| Crystal | Symmetry | System | Functional | Remark | E_f [eV per atom] |
|---|---|---|---|---|---|
| inverse perovskite InSc3N | - | - | HSE06 | - | -1.2 |
| Al4CuTa5 | P4/mmm, No. 123 | - | HSE06 | doubtful: it includes the strain energy of another functional's geometry | -0.2 |
| Au3Zn | Immm | - | r2SCAN | - | -0.1 |
| Ag2CuPCl6 | R3, No. 146 | - | BLYP+D3 | doubtful: it includes the strain energy of another functional's geometry | -0.7 |
| Al2Zn2Ti2Hf | Cm, No. 8 | Cm order with 70% unlike pairs | SevenNet-0 (machine-learned potential) | - | -0.3 |
| Hf2Ti3Cr2N7 | R3m, No. 160 | - | r²SCAN+rVV10 | - | -1.7 |
| Fe2WMoS8 | Imm2 | - | LDA | - | -0.9 |
| CoNi3Al2 | P4mm | - | r2SCAN | doubtful: it includes the strain energy of another functional's geometry | -0.4 |
| BeLiP | P63/mmc, No. 194 | - | RPA@r²SCAN | - | -0.7 |
| W3ZrSi2 | Fmm2, No. 42 | - | r2SCAN | - | -0.2 |
| Zn5CdSnO8 | Immm | - | PBEsol+D3(BJ) | - | -1.5 |
| Sn2CdMgO4 | Pmm2, No. 25 | - | r²SCAN+rVV10 | doubtful: it includes the strain energy of another functional's geometry | -1.6 |